gas-phase reaction SiMe4 + HF → SiMe3F + CH4 by PBE0-D3(BJ) -> reaction enthalpy at 298 K -143.6 kJ/mol, reaction entropy at 298 K and 1 bar 8 J/(mol K)
gas-phase ligand exchange Ru(C2H5)Cp(CO)2 + BH3 → RuHCp(CO)2 + BH2CH2CH3 by PBE0-D3(BJ)//ωB97X-D3(BJ) (remark: not checked against measurements) -> reaction enthalpy at 298 K -84.3 kJ/mol
gas-phase reaction Sn(tBu)(NMe2)3 + NH3 → Sn(NH2)(NMe2)3 + isobutane by ωB97M(2)//PBE0-D3(BJ) (remark: not checked against measurements) -> reaction enthalpy at 298 K -27.1 kJ/mol
the gas-phase oxidative addition Ir(acac)(CO)2 + SiH2Cl2 → IrH(SiHCl2)(acac)(CO)2, acac: acetylacetonate by PW6B95-D3(BJ)//ωB97X-D3(BJ) (remark: the same calculation in ωB97M-V missed its lab check on transition metals' reaction enthalpies) -> reaction enthalpy at 298 K -40.7 kJ/mol